compound; system; theory; remark; spectral weight kept by the unfolded band (at the Fermi surface) [%]; share of the band on Zn (at the Fermi surface) [%]; share of the band on the replaced atom before doping (at the Fermi surface) [%]
Zn-doped SiGe (F-43m, 7.3×10²⁰ cm⁻³, 3.12% of Si sites substituted); atomically ordered alloy, neutral dopants on a regular lattice, r2SCAN cell of the dopant-free crystal, SOC off; r2SCAN meta-GGA; "not checked against measurements; the band is ill-defined at some k-points"; 65; 8.7; 1.2